{"formula": "orthorhombic InBi", "sg": "Pmmn", "case": "(010) slab, 14.1 Å thin film", "xc": "DFT-r2SCAN", "remark": "doubtful: it includes the strain energy of another functional's geometry", "surface energy per unit area [J/m2]": 0.42}
{"formula": "Hf4IrAu", "sg": "P4/mmm", "case": "(110) surface, 4.6 Å film", "xc": "DFT-PBEsol", "surface energy per unit area [J/m2]": 1.97}